Calculated properties

formula, symmetry, theory, remark, heat of formation [eV per atom]
Sn2Ge2Te3Se5, No. 1, PET-MAD-S 1.6 (machine-learned potential), -, -0.2
HgMgS2, No. 141, HSE06, doubtful: it includes the strain energy of another functional's geometry, -0.7
TiMo2S4Se2, P-3m1, vdW-DF-cx, doubtful: it includes the strain energy of another functional's geometry, -1.0
ZrRuCu2, P4/mmm, r2SCAN+SOC, -, -0.2
Ca5SrTe6, No. 12, PBEsol, -, -1.7
Sr2Ba4Te3S3, No. 8, LDA, doubtful: it includes the strain energy of another functional's geometry, -2.1
HfW2MoSi4, Pm, HSE06, doubtful: it includes the strain energy of another functional's geometry, -0.3
V2CN, No. 187, PET-OMat-S (machine-learned potential), -, -0.8
SnPt2Zr2Si, No. 160, r2SCAN, -, -1.1
Pt2MnMg, No. 47, LDA, -, -0.5
Ga2Fe2YC, No. 123, PET-OMat-S (machine-learned potential), -, -0.4
KCsSe, No. 131, mBEEF, -, -1.2